Computed values

| compound | symmetry | method | calculated band gap [eV] |
|---|---|---|---|
| Ba4PtSb2 | I-42d | HSE06 | 0.82 |
| Sc2WC3 | Immm | r2SCAN | 0.00 |